HSE06@PBE run on Ga2AlAs3 (space group Imm2), (001) biaxial strain, ε = +1% finished: calculated E_g = 1.6 eV